DFT results

When In$_3$As$_2$N (Cmc2$_1$) is calculated with r2SCAN+rVV10+SOC, the V/N is 23.0 Å³/atom.

When HgCdZnO$_3$ (P1) is calculated with PBEsol, the transverse wave speed c$_T$ in a polycrystalline solid is 1.421 km s⁻¹ and the elastic Debye temperature θ$_D$ is 195.7 K.